Calculated properties

When the (11-20) face of Ba2SnTe3 (space group P-3m1, trigonal) (4.8 Å film) is calculated with DFT (LDA) (remark: doubtful: it includes the strain energy of another functional's geometry), the surface energy per unit area is 0.44 J m⁻².
When the (100) face of SrAg2GaSi (space group I4mm, tetragonal) (6.7 Å film) is calculated with DFT-PBEsol, the surface energy per unit area is 1.03 J m⁻².